First-principles data

Crystal  Space group  System  Theory  Result
In2Te  Cmcm  (021) surface, ending in In over In and Te  r²SCAN+rVV10  shift of the outer In atoms toward the vacuum, relative to the slab midplane 0.04 Å
BaO3  Aea2  (100) surface, ending in O over BaO  r²SCAN  shift of the outer O atoms toward the vacuum, relative to the slab midplane -0.17 Å
(110) Ba4LaO5 surface  I4, No. 79  outermost layer Ba, subsurface O  r²SCAN  shift of the outer Ba atoms toward the vacuum, relative to the slab midplane 0.03 Å
(20-1) Nb2PdS4Se2 surface  C2/m, No. 12  outermost layer S, subsurface Se  r²SCAN+rVV10  shift of the outer S atoms toward the vacuum, relative to the slab midplane 0.01 Å
(10-1) Mo2S2Sb surface  P2_1/m, No. 11  outermost layer Sb, subsurface S  r²SCAN  shift of the outer Sb atoms toward the vacuum, relative to the slab midplane 0.14 Å
ZrWMo  Imma  (110) surface, ending in half a plane of WMo over Zr  r²SCAN  shift of the outer W atoms toward the vacuum, relative to the slab midplane -0.28 Å; shift of the outer Mo atoms toward the vacuum, relative to the slab midplane -0.15 Å
(0001) AsLaOZn surface  R-3m, No. 166  outermost layer Zn, subsurface As  r²SCAN  shift of the outer Zn atoms toward the vacuum, relative to the slab midplane -0.27 Å
RbY3F10  Fm-3m  (111) surface, ending in 3 F over 3 F and RbY3  r²SCAN  shift of the outer F atoms toward the vacuum, relative to the slab midplane 0.04 Å
(001) La3NOSe2 surface  C2/m, No. 12  outermost layer Se, subsurface La  r²SCAN  shift of the outer Se atoms toward the vacuum, relative to the slab midplane -0.70 Å
(010) beta-FeP4 surface  -  outermost layer FeP2, subsurface 2 P  r²SCAN  shift of the outer Fe atoms toward the vacuum, relative to the slab midplane -0.28 Å; shift of the outer P atoms toward the vacuum, relative to the slab midplane 0.05 Å
(001) scheelite-type GdO4V surface  -  outermost layer 2 O, subsurface GdV  r²SCAN  shift of the outer O atoms toward the vacuum, relative to the slab midplane -0.03 Å
(100) IrMg2Sr surface  Cmcm, No. 63  outermost layer IrMg2Sr, subsurface IrMg2Sr  r²SCAN  shift of the outer Mg atoms toward the vacuum, relative to the slab midplane -0.04 Å; shift of the outer Sr atoms toward the vacuum, relative to the slab midplane -0.02 Å; shift of the outer Ir atoms toward the vacuum, relative to the slab midplane -0.19 Å